Computed values

- NbSTe (P-3m1): PBE+D3(BJ) mass density 6.484 g/cm³, average nearest-neighbor distance 2.633 angstrom, length of lattice vector a 3.410 angstrom, c-axis length 25.70 angstrom, average nearest-neighbor distance at the 6-coordinate Nb site 2.635 angstrom